DFT results

With r2SCAN meta-GGA, we obtain for monoclinic NaPdF₃ in P2₁/m, no. 11 an E_above_hull of 19 meV/atom, a cohesive energy of the solid of 3.60 eV atom⁻¹ and a ρ_calc of 4.41 g/cm³. Calculations on Cs2PtPo2 in Immm with r2SCAN shifted to the HSE06 gap + SOC yield an index of refraction for a-polarized light (589 nm) of 4.14, an index of refraction along b at a wavelength of 589 nm of 3.08 and a real part of the refractive index for E ∥ c at 589 nm of 2.44.